Computed values

hafnium zirconium oxide (HfZrO4) in Pc, defect pair of an Y substitutional on Hf and H at an interstitial site, polar orthorhombic phase, Hf and Zr in alternate (001) planes, charge -1, spin 1/2, about C1 symmetry, nucleus: Zr with 7 O at 2.10 to 2.30 Å and 1 H at 2.57 Å, with the most spin by r2SCAN on HSE06 geometries (remark: hardly checked against measurements for such a metal; this charge is never the stable one; much of the isotropic part may be the PAW potential's error; the isotropic part is numerically unsure by about 3 MHz; the orbital term is left out, and may be large; the isotropic part lacks core polarization; in a test radical the isotropic part was over 25% off the all-electron value) -> a_iso(⁹¹Zr) 19.9 MHz
monoclinic ZrO2, defect pair of a N substitutional on O and a Sr substitutional on Zr, charge +2, spin 1/2, on the O site with 3 Zr at a mean 2.09 Å, about C1 symmetry, nucleus: Zr with 7 O at 2.01 to 2.32 Å and 1 N at 2.63 Å, 2.63 Å from the atom with the most spin by DD-PBE0 on HSE06 geometries (remark: the isotropic part is numerically unsure by about 3 MHz; the isotropic part lacks core polarization) -> a_iso(⁹¹Zr) -10.2 MHz